DFT results

formula & symmetry & functional & remark & energy of mixing from Zn2SeTe and Zn2STe in the P3m1 structure [meV/atom] \\
\hline
Zn$_6$Se$_2$STe$_3$ & P31m, trigonal & r2SCAN+D4 & doubtful: it includes the strain energy of another functional's geometry & -1.232 \\